Calculated properties

With r²SCAN, we obtain for the (310) surface plane of TiW₇ in #229 a surface energy per unit area of 3.9 J/m2. With r2SCAN+rVV10, we obtain for the (001) surface plane of CuPdSbS₃ in #19 a surface energy per unit area of 0.5 J/m2. Calculations on the (0001) surface plane of TbZnAl in #194 with r²SCAN yield a surface energy per unit area of 1.3 J/m2. Calculations on the (121̄) surface plane of P₂Se₅ in #14 with r2SCAN+rVV10 yield a surface energy per unit area of 0.2 J/m2. With r²SCAN, we obtain for the (0001) surface plane of Sr₅Al₅Sn in #187 a surface energy per unit area of 0.6 J/m2. With r²SCAN, we obtain for the (321) surface plane of Co₉Ge₄B₂ in #121 a surface energy per unit area of 1.9 J/m2. Calculations on the (112̄1) surface plane of Zr₅Al₃N in #193 with r²SCAN yield a surface energy per unit area of 1.9 J/m2. Calculations on the (001) surface plane of K₃SiTe₃ in #12 with r2SCAN+rVV10 yield a surface energy per unit area of 0.3 J/m2. Calculations on the (100) surface plane of InNb₃O₉ in #26 with r²SCAN (remark: perhaps lowered by a distortion) yield a surface energy per unit area of 0.8 J/m2. With r²SCAN, we obtain for the (134̄1) surface plane of V₆Mo in #148 a surface energy per unit area of 2.9 J/m2. Calculations on the (111̄) surface plane of Cu₂Ga₂Te₃S in #5 with r2SCAN+rVV10 yield a surface energy per unit area of 0.5 J/m2. With r2SCAN+rVV10, we obtain for the (101) surface plane of Cu₂BeSnS₄ in #82 a surface energy per unit area of 0.7 J/m2. Calculations on the (301) surface plane of FeCo₈ in #139 with r²SCAN yield a surface energy per unit area of 2.4 J/m2. With r²SCAN, we obtain for the (011) surface plane of GeMo₂O₈ in #13 a surface energy per unit area of 0.2 J/m2. Calculations on the (11̄2) surface plane of Sr₂CaLa₂Ti₃O₁₂ in #1 with r²SCAN yield a surface energy per unit area of 1.1 J/m2. With r²SCAN, we obtain for the (101̄2) surface plane of Y₃Ga₃Al₂SnO₁₄ in #150 a surface energy per unit area of 1.8 J/m2. With r²SCAN, we obtain for the (111) surface plane of In₈BiAs₇ in #216 a surface energy per unit area of 0.7 J/m2. With r²SCAN, we obtain for the (210) surface plane of half-Heusler MgCuSb in #216 a surface energy per unit area of 0.9 J/m2. With r²SCAN, we obtain for the (201) surface plane of CaNb₂O(P₄O₁₃)(P₂O₇) in #12 (remark: may be polar) a surface energy per unit area of 1.0 J/m2. Calculations on the (210) surface plane of A15 V₃Sb with r²SCAN yield a surface energy per unit area of 2.2 J/m2. With r²SCAN, we obtain for the (100) surface of BaBiO3 in Pm-3m a surface energy per unit area of 0.7 J/m2. Calculations on the (101̄1) surface plane of Bi₂AsSe in #166 with r2SCAN+rVV10 yield a surface energy per unit area of 0.3 J/m2. Calculations on the (100) surface plane of La₄ThBi₅ in #87 with r2SCAN+rVV10 yield a surface energy per unit area of 0.9 J/m2. With r²SCAN, we obtain for the (110) surface plane of HfO₂ in #29 a surface energy per unit area of 1.8 J/m2. With r2SCAN+rVV10, we obtain for the (0001) surface plane of Sn₅SbTe₄ in #166 a surface energy per unit area of 0.4 J/m2. With r²SCAN, we obtain for the (011) surface plane of Ag₂HgGeTe₃S in #1 a surface energy per unit area of 0.2 J/m2. With r²SCAN, we obtain for the (112̄0) surface plane of Cd₄ZnS₅ in #160 a surface energy per unit area of 0.4 J/m2. Calculations on the (102) surface plane of NdCoAl₄ in #51 (non-spin-polarized) with r²SCAN yield a surface energy per unit area of 1.5 J/m2. With r²SCAN, we obtain for the (40-1) surface of Ti3Nb2Mo in C2/m a surface energy per unit area of 2.1 J/m2. Calculations on the (021) surface plane of Y₃AuO in #62 with r2SCAN+rVV10 yield a surface energy per unit area of 1.5 J/m2. Calculations on the (210) surface plane of MgCd₄O₅ in #82 with r²SCAN yield a surface energy per unit area of 1.0 J/m2. Calculations on the (010) surface plane of CaMn₃Al₉ in #12 with r²SCAN yield a surface energy per unit area of 1.3 J/m2.